* tetragonal GeSi2C2Sn [I-4m2], As at the Sn position (As_Sn), site fraction 1/5: r2SCAN a-axis lattice constant 3.488 Å, cell length c 14.95 Å, average bond length at the dopant site (4 nearest neighbors) 2.000 Å, relative change in volume per atom -1.862 %
* hexagonal MoNbS2Se2 [P-6m2], P at the S position (P_S), site fraction 1/8: r²SCAN+D3(BJ) a-axis lattice constant 3.325 Å, cell length c 12.45 Å, average bond length at the dopant site (3 nearest neighbors) 2.446 Å, relative change in volume per atom -0.054 %